Calculated properties

At the HSE06 level, an O vacancy (charge +1; the missing O was bonded to 1 In, 1 Ga and 2 Zn; nearest metals Ga at 1.9 Å, Zn at 2.0 Å, Zn at 2.4 Å, In at 2.6 Å and In at 3.4 Å) in amorphous In-Ga-Zn oxide (In:Ga:Zn = 3:1:2) (remark: not checked against measurements; a learned potential made the glass) shows a relative energy referenced to the average of the two adjacent charge states (if positive, not stable at any Fermi level) of 0.71 eV.
According to HSE06, an O vacancy (charge +1; the missing O was bonded to 2 In and 1 Zn; nearest metals In at 1.6 Å, Zn at 2.1 Å, In at 2.5 Å, In at 2.6 Å and Zn at 2.7 Å) in In-Zn-O in the amorphous phase (In:Zn at. ratio 5:1) (remark: not checked against measurements; a learned potential made the glass; it may ionize in a larger cell) has a relative energy referenced to the average of the two adjacent charge states (if positive, not stable at any Fermi level) of 2.44 eV.
At the HSE06 level, an O vacancy holding one H (charge 0; as H on metal; the missing O was bonded to 2 Ga and 1 Zn; nearest metals Ga at 1.8 Å, Ga at 1.9 Å, Zn at 2.6 Å, Ga at 3.5 Å and Zn at 3.6 Å) in amorphous In-Ga-Zn-O (In:Ga:Zn = 1:3:2) (remark: not checked against measurements; a learned potential made the glass) shows a relative energy referenced to the average of the two adjacent charge states (if positive, not stable at any Fermi level) of 0.91 eV.
According to HSE06, an O vacancy holding one H (charge 0; as H on metal; the missing O was bonded to 1 In, 1 Ga and 2 Zn; nearest metals In at 2.0 Å, In at 2.0 Å, Zn at 2.1 Å, Ga at 2.6 Å and Zn at 3.3 Å) in amorphous In-Ga-Zn-O (In:Ga:Zn = 1:1:2) (remark: not checked against measurements; a learned potential made the glass; it may ionize in a larger cell) has a relative energy referenced to the average of the two adjacent charge states (if positive, not stable at any Fermi level) of 0.99 eV.
At the HSE06 level, an O vacancy holding one H (charge 0; as H on metal; the missing O was bonded to 1 In and 2 Ga; nearest metals In at 1.9 Å, Zn at 2.0 Å, In at 2.4 Å, In at 2.5 Å and Ga at 3.4 Å) in amorphous In-Ga-Zn oxide (In:Ga:Zn = 4:1:1) (remark: not checked against measurements; a learned potential made the glass; the structure isn't a minimum in HSE06) shows a relative energy referenced to the average of the two adjacent charge states (if positive, not stable at any Fermi level) of 1.63 eV.
At the HSE06 level, an O vacancy (charge +1; the missing O was bonded to 1 In and 2 Ga; nearest metals Ga at 1.8 Å, Ga at 2.1 Å, In at 2.3 Å, In at 3.1 Å and In at 3.5 Å) in In-Ga-O in the amorphous phase (In:Ga at. ratio 2:1) (remark: not checked against measurements; a learned potential made the glass; it may ionize in a larger cell) shows a relative energy referenced to the average of the two adjacent charge states (if positive, not stable at any Fermi level) of 0.95 eV.
According to HSE06, an O vacancy (charge +1; the missing O was bonded to 1 In and 3 Zn; nearest metals In at 1.8 Å, Zn at 1.9 Å, Zn at 2.2 Å, Zn at 2.6 Å and Zn at 3.3 Å) in In-Zn-O in the amorphous phase (In:Zn at. ratio 1:1) (remark: not checked against measurements; a learned potential made the glass; it may ionize in a larger cell) has a relative energy referenced to the average of the two adjacent charge states (if positive, not stable at any Fermi level) of 0.66 eV.
At the HSE06 level, an O vacancy (charge +1; the missing O was bonded to 3 Ga; nearest metals Ga at 1.8 Å, Ga at 2.1 Å, Ga at 2.6 Å, Ga at 3.1 Å and Ga at 3.1 Å) in Ga-Zn-O in the amorphous phase (Ga:Zn at. ratio 5:1) (remark: not checked against measurements; a learned potential made the glass) shows a relative energy referenced to the average of the two adjacent charge states (if positive, not stable at any Fermi level) of 0.79 eV.
According to HSE06, an O vacancy (charge +1; the missing O was bonded to 2 Ga and 1 Zn; nearest metals Ga at 1.5 Å, Ga at 2.0 Å, Zn at 2.1 Å, Ga at 3.3 Å and Ga at 3.4 Å) in Ga-Zn-O in the amorphous phase (Ga:Zn at. ratio 1:1) (remark: not checked against measurements; a learned potential made the glass) has a relative energy referenced to the average of the two adjacent charge states (if positive, not stable at any Fermi level) of 0.17 eV.
According to HSE06, an O vacancy (charge +1; the missing O was bonded to 3 In; nearest metals In at 2.1 Å, In at 2.3 Å, In at 2.4 Å, In at 2.8 Å and Ga at 3.7 Å) in In-Ga-O in the amorphous phase (In:Ga at. ratio 3:1) (remark: not checked against measurements; a learned potential made the glass; it may ionize in a larger cell) has a relative energy referenced to the average of the two adjacent charge states (if positive, not stable at any Fermi level) of 0.28 eV.
At the HSE06 level, an O vacancy (charge +1; the missing O was bonded to 1 Ga and 3 Zn; nearest metals Ga at 1.9 Å, Zn at 2.2 Å, Zn at 2.3 Å, Zn at 2.5 Å and Zn at 3.5 Å) in Ga-Zn-O in the amorphous phase (Ga:Zn at. ratio 1:2) (remark: not checked against measurements; a learned potential made the glass; it may ionize in a larger cell) shows a relative energy referenced to the average of the two adjacent charge states (if positive, not stable at any Fermi level) of 0.60 eV.
At the HSE06 level, an O vacancy holding one H (charge 0; as H on metal; the missing O was bonded to 3 In and 1 Zn; nearest metals Ga at 1.7 Å, In at 1.8 Å, In at 2.3 Å, Zn at 2.9 Å and In at 3.6 Å) in amorphous In-Ga-Zn-O (In:Ga:Zn = 2:1:1) (remark: not checked against measurements; a learned potential made the glass) shows a relative energy referenced to the average of the two adjacent charge states (if positive, not stable at any Fermi level) of 1.35 eV.
According to HSE06, an O vacancy holding one H (charge 0; as H on metal; the missing O was bonded to 4 In; nearest metals In at 1.9 Å, In at 2.3 Å, Zn at 2.6 Å, In at 2.8 Å and In at 2.9 Å) in amorphous In-Ga-Zn-O (In:Ga:Zn = 10:1:1) (remark: not checked against measurements; a learned potential made the glass; it may ionize in a larger cell) has a relative energy referenced to the average of the two adjacent charge states (if positive, not stable at any Fermi level) of 0.99 eV.
According to HSE06, an O vacancy (charge +1; the missing O was bonded to 1 Ga and 2 Zn; nearest metals Zn at 1.7 Å, Zn at 1.8 Å, Ga at 2.5 Å, Zn at 2.7 Å and Zn at 2.8 Å) in amorphous Ga-Zn oxide (Ga:Zn = 1:5) (remark: not checked against measurements; a learned potential made the glass) has a relative energy referenced to the average of the two adjacent charge states (if positive, not stable at any Fermi level) of 0.27 eV.
At the HSE06 level, an O vacancy (charge +1; the missing O was bonded to 1 In, 1 Ga and 1 Zn; nearest metals Ga at 1.7 Å, Zn at 1.9 Å, In at 2.1 Å, Zn at 3.3 Å and In at 3.4 Å) in amorphous In-Ga-Zn oxide (In:Ga:Zn = 2:1:2) (remark: not checked against measurements; a learned potential made the glass) shows a relative energy referenced to the average of the two adjacent charge states (if positive, not stable at any Fermi level) of 1.54 eV.
According to HSE06, an O vacancy (charge +1; the missing O was bonded to 1 In and 1 Ga; nearest metals Ga at 1.9 Å, In at 1.9 Å, In at 3.2 Å, Zn at 3.5 Å and Zn at 3.9 Å) in reduced-density amorphous InGaZnO4 (ρ = 4.75 g cm⁻³) (remark: not checked against measurements; a learned potential made the glass) has a relative energy referenced to the average of the two adjacent charge states (if positive, not stable at any Fermi level) of 0.44 eV.
At the HSE06 level, an O vacancy holding two H (charge +1; as two H on metals; the missing O was bonded to 4 Zn; nearest metals Zn at 1.8 Å, Zn at 1.9 Å, Zn at 1.9 Å, Zn at 2.1 Å and Ga at 3.5 Å) in amorphous In-Ga-Zn-O (In:Ga:Zn = 5:1:6) (remark: not checked against measurements; a learned potential made the glass; the structure isn't a minimum in HSE06) shows a relative energy referenced to the average of the two adjacent charge states (if positive, not stable at any Fermi level) of 2.63 eV.
According to HSE06, an O vacancy (charge +1; the missing O was bonded to 3 In and 1 Zn; nearest metals Zn at 1.8 Å, In at 2.1 Å, In at 2.2 Å, In at 2.8 Å and Zn at 3.0 Å) in amorphous In-Ga-Zn-O (In:Ga:Zn = 5:1:3) (remark: not checked against measurements; a learned potential made the glass; it may ionize in a larger cell) has a relative energy referenced to the average of the two adjacent charge states (if positive, not stable at any Fermi level) of 0.69 eV.
According to HSE06, an O vacancy (charge +1; the missing O was bonded to 2 Ga and 1 Zn; nearest metals Zn at 1.8 Å, Ga at 1.8 Å, Ga at 2.9 Å, Ga at 3.2 Å and Ga at 3.2 Å) in amorphous In-Ga-Zn oxide (In:Ga:Zn = 1:2:1) (remark: not checked against measurements; a learned potential made the glass) has a relative energy referenced to the average of the two adjacent charge states (if positive, not stable at any Fermi level) of 0.82 eV.
According to HSE06, an O vacancy holding two H (charge +1; as two H on metals; the missing O was bonded to 1 In and 3 Zn; nearest metals Zn at 2.0 Å, Zn at 2.1 Å, In at 2.2 Å, Zn at 2.8 Å and Zn at 3.3 Å) in amorphous In-Ga-Zn-O (In:Ga:Zn = 3:1:1) (remark: not checked against measurements; a learned potential made the glass; the structure isn't a minimum in HSE06) has a relative energy referenced to the average of the two adjacent charge states (if positive, not stable at any Fermi level) of 2.38 eV.
At the HSE06 level, an O vacancy (charge +1; the missing O was bonded to 2 In and 2 Ga; nearest metals Ga at 1.8 Å, Ga at 1.9 Å, In at 2.2 Å, In at 2.4 Å and Ga at 3.5 Å) in amorphous In-Ga-Zn oxide (In:Ga:Zn = 3:2:1) (remark: not checked against measurements; a learned potential made the glass) shows a relative energy referenced to the average of the two adjacent charge states (if positive, not stable at any Fermi level) of 0.87 eV.
At the HSE06 level, an O vacancy (charge +1; the missing O was bonded to 4 In; nearest metals In at 1.9 Å, In at 2.0 Å, In at 2.5 Å, Zn at 2.9 Å and In at 3.0 Å) in amorphous In-Zn oxide (In:Zn = 1:2) (remark: not checked against measurements; a learned potential made the glass; it may ionize in a larger cell) shows a relative energy referenced to the average of the two adjacent charge states (if positive, not stable at any Fermi level) of 0.32 eV.
According to HSE06, an O vacancy holding one H (charge 0; as H on metal; the missing O was bonded to 1 In and 2 Ga; nearest metals In at 1.6 Å, Ga at 2.0 Å, Ga at 2.7 Å, Ga at 3.5 Å and In at 3.7 Å) in amorphous In-Ga oxide (In:Ga = 1:1) (remark: not checked against measurements; a learned potential made the glass) has a relative energy referenced to the average of the two adjacent charge states (if positive, not stable at any Fermi level) of 1.15 eV.
According to HSE06, an O vacancy holding one H (charge 0; as H on metal; the missing O was bonded to 2 In and 2 Zn; nearest metals In at 1.9 Å, In at 2.2 Å, Zn at 2.3 Å, Zn at 2.5 Å and In at 3.5 Å) in amorphous In-Ga-Zn oxide (In:Ga:Zn = 1:1:4) (remark: not checked against measurements; a learned potential made the glass; it may ionize in a larger cell) has a relative energy referenced to the average of the two adjacent charge states (if positive, not stable at any Fermi level) of 0.93 eV.